Computed values

r2SCAN run on hexagonal TiHfCAs in P-6m2 finished: NN Ti–C separation = 2.24 angstrom, NN Hf–C separation = 2.29 angstrom, NN Ti–As separation = 2.61 angstrom, NN Hf–As separation = 2.71 angstrom